Calculated properties

- Ti$_6$NiIn in No. 200, 1.5 GPa: HSE theoretical band gap 0.00 eV